With Boltzmann equation in r2SCAN, we obtain for BaNb2O3(AsO4)2 [R-3c] a share of the lattice thermal conductivity that is tunnelling between modes at 300 K by the Boltzmann equation in r2SCAN of 46.42 %, a ratio of the lattice thermal conductivity in r2SCAN at 300 K in the best direction to that in the worst of 1.29, a lattice thermal conductivity in r2SCAN at 300 K in the worst direction of 1.05 W/(m K), a mean width of the phonons, as a share of their frequency, in r2SCAN at 300 K of 5.4 % and a mean lattice thermal conductivity at 300 K by the Boltzmann equation in r2SCAN of 1.26 W/(m K). Calculations on M'-type yttrium tantalate with Boltzmann equation in r2SCAN yield a share of the lattice thermal conductivity that is tunnelling between modes at 300 K by the Boltzmann equation in r2SCAN of 5.05 %, a ratio of the best direction's lattice thermal conductivity to the worst's at 300 K by the Boltzmann equation in r2SCAN of 1.67, a lattice thermal conductivity in its worst direction at 300 K by the Boltzmann equation in r2SCAN of 4.73 W/(m K), a mean width of the phonons, as a share of their frequency, at 300 K by the Boltzmann equation in r2SCAN of 1.86 % and a mean lattice thermal conductivity at 300 K by the Boltzmann equation in r2SCAN of 6.54 W/(m K). With Boltzmann equation in r2SCAN+rVV10, we obtain for Cu2MgSnTe4 [I-42m] a share of the lattice thermal conductivity that is tunnelling between modes at 300 K by the Boltzmann equation in r2SCAN of 1.21 %, a ratio of the best direction's lattice thermal conductivity to the worst's at 300 K by the Boltzmann equation in r2SCAN of 1.27, a lattice thermal conductivity in its worst direction at 300 K by the Boltzmann equation in r2SCAN of 5.08 W/(m K), a mean width of the phonons, as a share of their frequency, in r2SCAN with dispersion forces at 300 K of 1.5 % and a mean lattice thermal conductivity at 300 K by the Boltzmann equation in r2SCAN of 6.00 W/(m K). Calculations on tetragonal Fe$_2$Ba$_3$O$_6$ [I4/mmm] with Boltzmann equation in r2SCAN yield a share of the lattice thermal conductivity that is tunnelling between modes at 300 K by the Boltzmann equation in r2SCAN of 10.54 % and a mean width of the phonons, as a share of their frequency, at 300 K by the Boltzmann equation in r2SCAN of 3.71 %. Calculations on rhombohedral GeSiO$_3$ [R-3] with Boltzmann equation in r2SCAN+rVV10 yield a share of the lattice thermal conductivity that is tunnelling between modes at 300 K by the Boltzmann equation in r2SCAN of 1.90 %, a ratio of the best direction's lattice thermal conductivity to the worst's at 300 K by the Boltzmann equation in r2SCAN of 4.39, a lattice thermal conductivity in its worst direction at 300 K by the Boltzmann equation in r2SCAN of 6.42 W/(m K), a mean width of the phonons, as a share of their frequency, at 300 K by the Boltzmann equation in r2SCAN of 1.64 % and a mean lattice thermal conductivity at 300 K by the Boltzmann equation in r2SCAN of 20.91 W/(m K). With Boltzmann equation in r2SCAN, we obtain for cubic pyrochlore yttrium pyrogermanate a share of the lattice thermal conductivity that is tunnelling between modes at 300 K by the Boltzmann equation in r2SCAN of 7.67 %, a ratio of the best direction's lattice thermal conductivity to the worst's at 300 K by the Boltzmann equation in r2SCAN of 1.00, a lattice thermal conductivity in its worst direction at 300 K by the Boltzmann equation in r2SCAN of 7.61 W/(m K), a mean width of the phonons, as a share of their frequency, at 300 K by the Boltzmann equation in r2SCAN of 2.30 % and a mean lattice thermal conductivity in r2SCAN at 300 K of 7.6 W/(m K). With Boltzmann equation in r2SCAN, we obtain for ZrOSe [P213] a share of the lattice thermal conductivity that is tunnelling between modes at 300 K by the Boltzmann equation in r2SCAN of 2.00 %, a ratio of the best direction's lattice thermal conductivity to the worst's at 300 K by the Boltzmann equation in r2SCAN of 1.00, a lattice thermal conductivity in r2SCAN at 300 K in the worst direction of 8.10 W/(m K), a mean width of the phonons, as a share of their frequency, at 300 K by the Boltzmann equation in r2SCAN of 0.60 % and a mean lattice thermal conductivity at 300 K by the Boltzmann equation in r2SCAN of 8.09 W/(m K). Calculations on Sc3BO6 [Cmc21] with Boltzmann equation in r2SCAN yield a share of the lattice thermal conductivity that is tunnelling between modes at 300 K by the Boltzmann equation in r2SCAN of 10.66 %, a mean width of the phonons, as a share of their frequency, in r2SCAN at 300 K of 1.7 % and a mean lattice thermal conductivity at 300 K by the Boltzmann equation in r2SCAN of 5.91 W/(m K). With Boltzmann equation in r2SCAN+rVV10, we obtain for rhombohedral AlSiTe [R-3m] a share of the lattice thermal conductivity that is tunnelling between modes at 300 K by the Boltzmann equation in r2SCAN of 0.20 %, a ratio of the best direction's lattice thermal conductivity to the worst's at 300 K by the Boltzmann equation in r2SCAN of 14.33, a lattice thermal conductivity in its worst direction at 300 K by the Boltzmann equation in r2SCAN of 2.20 W/(m K), a mean width of the phonons, as a share of their frequency, at 300 K by the Boltzmann equation in r2SCAN of 0.48 % and a mean lattice thermal conductivity in r2SCAN with dispersion forces at 300 K of 21.7 W/(m K). With Boltzmann equation in r2SCAN+rVV10, we obtain for monoclinic GeSe$_2$O$_8$ [C2/c] a share of the lattice thermal conductivity that is tunnelling between modes at 300 K by the Boltzmann equation in r2SCAN of 7.78 %, a ratio of the best direction's lattice thermal conductivity to the worst's at 300 K by the Boltzmann equation in r2SCAN of 8.99, a lattice thermal conductivity in its worst direction at 300 K by the Boltzmann equation in r2SCAN of 0.78 W/(m K), a mean width of the phonons, as a share of their frequency, at 300 K by the Boltzmann equation in r2SCAN of 2.27 % and a mean lattice thermal conductivity in r2SCAN with dispersion forces at 300 K of 3.04 W/(m K). With Boltzmann equation in r2SCAN+rVV10, we obtain for tetragonal In$_2$CuAsTe$_2$ [I-4m2] a share of the lattice thermal conductivity that is tunnelling between modes at 300 K by the Boltzmann equation in r2SCAN of 0.90 %, a ratio of the best direction's lattice thermal conductivity to the worst's at 300 K by the Boltzmann equation in r2SCAN of 1.50, a lattice thermal conductivity in its worst direction at 300 K by the Boltzmann equation in r2SCAN of 6.48 W/(m K), a mean width of the phonons, as a share of their frequency, at 300 K by the Boltzmann equation in r2SCAN of 1.36 % and a mean lattice thermal conductivity in r2SCAN with dispersion forces at 300 K of 8.65 W/(m K). Calculations on rhombohedral BiLuO$_3$ [R3c] with Boltzmann equation in r2SCAN yield a share of the lattice thermal conductivity that is tunnelling between modes at 300 K by the Boltzmann equation in r2SCAN of 10.60 %, a ratio of the best direction's lattice thermal conductivity to the worst's at 300 K by the Boltzmann equation in r2SCAN of 1.01, a lattice thermal conductivity in its worst direction at 300 K by the Boltzmann equation in r2SCAN of 3.47 W/(m K), a mean width of the phonons, as a share of their frequency, at 300 K by the Boltzmann equation in r2SCAN of 4.10 % and a mean lattice thermal conductivity in r2SCAN at 300 K of 3.48 W/(m K). Calculations on tetragonal lithium metaborate [I-42d] with Boltzmann equation in r2SCAN yield a share of the lattice thermal conductivity that is tunnelling between modes at 300 K by the Boltzmann equation in r2SCAN of 1.34 %, a ratio of the best direction's lattice thermal conductivity to the worst's at 300 K by the Boltzmann equation in r2SCAN of 1.09, a lattice thermal conductivity in its worst direction at 300 K by the Boltzmann equation in r2SCAN of 34.68 W/(m K), a mean width of the phonons, as a share of their frequency, at 300 K by the Boltzmann equation in r2SCAN of 0.78 % and a mean lattice thermal conductivity in r2SCAN at 300 K of 35.7 W/(m K). With Boltzmann equation in r2SCAN, we obtain for monoclinic tricalcium tungstate [P2$_1$/c] a share of the lattice thermal conductivity that is tunnelling between modes at 300 K by the Boltzmann equation in r2SCAN of 24.62 %, a ratio of the best direction's lattice thermal conductivity to the worst's at 300 K by the Boltzmann equation in r2SCAN of 1.10, a lattice thermal conductivity in its worst direction at 300 K by the Boltzmann equation in r2SCAN of 2.48 W/(m K), a mean width of the phonons, as a share of their frequency, in r2SCAN at 300 K of 4.3 % and a mean lattice thermal conductivity in r2SCAN at 300 K of 2.61 W/(m K). With Boltzmann equation in r2SCAN, we obtain for hexagonal ZnMg$_2$BN$_3$ [P6$_3$/mmc] a share of the lattice thermal conductivity that is tunnelling between modes at 300 K by the Boltzmann equation in r2SCAN of 0.62 %, a ratio of the best direction's lattice thermal conductivity to the worst's at 300 K by the Boltzmann equation in r2SCAN of 2.32, a lattice thermal conductivity in its worst direction at 300 K by the Boltzmann equation in r2SCAN of 16.59 W/(m K), a mean width of the phonons, as a share of their frequency, at 300 K by the Boltzmann equation in r2SCAN of 0.58 % and a mean lattice thermal conductivity at 300 K by the Boltzmann equation in r2SCAN of 31.15 W/(m K). With Boltzmann equation in r2SCAN, we obtain for rhombohedral AlCdSbSe [R3m] a share of the lattice thermal conductivity that is tunnelling between modes at 300 K by the Boltzmann equation in r2SCAN of 0.62 %, a ratio of the best direction's lattice thermal conductivity to the worst's at 300 K by the Boltzmann equation in r2SCAN of 1.21, a lattice thermal conductivity in its worst direction at 300 K by the Boltzmann equation in r2SCAN of 7.64 W/(m K), a mean width of the phonons, as a share of their frequency, at 300 K by the Boltzmann equation in r2SCAN of 0.98 % and a mean lattice thermal conductivity in r2SCAN at 300 K of 8.7 W/(m K). With Boltzmann equation in r2SCAN, we obtain for orthorhombic Ta$_3$NaO$_8$ [Ibam] a share of the lattice thermal conductivity that is tunnelling between modes at 300 K by the Boltzmann equation in r2SCAN of 23.49 %, a ratio of the lattice thermal conductivity in r2SCAN at 300 K in the best direction to that in the worst of 1.66, a lattice thermal conductivity in r2SCAN at 300 K in the worst direction of 2.44 W/(m K), a mean width of the phonons, as a share of their frequency, in r2SCAN at 300 K of 3.6 % and a mean lattice thermal conductivity at 300 K by the Boltzmann equation in r2SCAN of 3.16 W/(m K). Calculations on orthorhombic aluminum tetraoxycarbide [Cmc2$_1$] with Boltzmann equation in r2SCAN yield a share of the lattice thermal conductivity that is tunnelling between modes at 300 K by the Boltzmann equation in r2SCAN of 0.55 %, a ratio of the best direction's lattice thermal conductivity to the worst's at 300 K by the Boltzmann equation in r2SCAN of 1.61, a lattice thermal conductivity in r2SCAN at 300 K in the worst direction of 37.1 W/(m K), a mean width of the phonons, as a share of their frequency, at 300 K by the Boltzmann equation in r2SCAN of 0.39 % and a mean lattice thermal conductivity at 300 K by the Boltzmann equation in r2SCAN of 47.73 W/(m K). Calculations on YTa7O19 [P-6c2] with Boltzmann equation in r2SCAN yield a share of the lattice thermal conductivity that is tunnelling between modes at 300 K by the Boltzmann equation in r2SCAN of 32.09 % and a mean width of the phonons, as a share of their frequency, at 300 K by the Boltzmann equation in r2SCAN of 4.36 %. Calculations on orthorhombic Ga$_4$As$_2$O$_9$ [Pbam] with Boltzmann equation in r2SCAN yield a share of the lattice thermal conductivity that is tunnelling between modes at 300 K by the Boltzmann equation in r2SCAN of 10.14 %, a ratio of the best direction's lattice thermal conductivity to the worst's at 300 K by the Boltzmann equation in r2SCAN of 1.43, a lattice thermal conductivity in r2SCAN at 300 K in the worst direction of 4.28 W/(m K), a mean width of the phonons, as a share of their frequency, at 300 K by the Boltzmann equation in r2SCAN of 3.92 % and a mean lattice thermal conductivity at 300 K by the Boltzmann equation in r2SCAN of 5.05 W/(m K). Calculations on rhombohedral GdSbTe$_3$ [R3m] with Boltzmann equation in r2SCAN+rVV10 yield a share of the lattice thermal conductivity that is tunnelling between modes at 300 K by the Boltzmann equation in r2SCAN of 3.10 % and a mean width of the phonons, as a share of their frequency, in r2SCAN at 300 K of 1.6 %. With Boltzmann equation in r2SCAN, we obtain for Ca2CdO3 [P-3m1] a share of the lattice thermal conductivity that is tunnelling between modes at 300 K by the Boltzmann equation in r2SCAN of 3.35 %, a ratio of the best direction's lattice thermal conductivity to the worst's at 300 K by the Boltzmann equation in r2SCAN of 1.69, a lattice thermal conductivity in its worst direction at 300 K by the Boltzmann equation in r2SCAN of 5.66 W/(m K), a mean width of the phonons, as a share of their frequency, at 300 K by the Boltzmann equation in r2SCAN of 2.21 %, a mean lattice thermal conductivity at 300 K by the Boltzmann equation in r2SCAN of 8.27 W/(m K) and a mean lattice thermal conductivity in r2SCAN at 300 K in grains of 20 nm of 4.11 W/(m K). Calculations on monoclinic GaLa$_2$N$_3$ [C2/c] with Boltzmann equation in r2SCAN+rVV10 yield a share of the lattice thermal conductivity that is tunnelling between modes at 300 K by the Boltzmann equation in r2SCAN of 13.15 %, a ratio of the best direction's lattice thermal conductivity to the worst's at 300 K by the Boltzmann equation in r2SCAN of 1.07, a lattice thermal conductivity in its worst direction at 300 K by the Boltzmann equation in r2SCAN of 3.14 W/(m K), a mean width of the phonons, as a share of their frequency, at 300 K by the Boltzmann equation in r2SCAN of 2.50 % and a mean lattice thermal conductivity at 300 K by the Boltzmann equation in r2SCAN of 3.21 W/(m K). With Boltzmann equation in r2SCAN+rVV10, we obtain for zinc-blende InP [F-43m] a share of the lattice thermal conductivity that is tunnelling between modes at 300 K by the Boltzmann equation in r2SCAN of 0.40 %, a ratio of the best direction's lattice thermal conductivity to the worst's at 300 K by the Boltzmann equation in r2SCAN of 1.00, a lattice thermal conductivity in its worst direction at 300 K by the Boltzmann equation in r2SCAN of 70.79 W/(m K), a mean width of the phonons, as a share of their frequency, at 300 K by the Boltzmann equation in r2SCAN of 0.28 % and a mean lattice thermal conductivity in r2SCAN with dispersion forces at 300 K of 70.8 W/(m K). Measurements on InP (F-43m) find a thermal conductivity of 67 W/(m K) (298 K).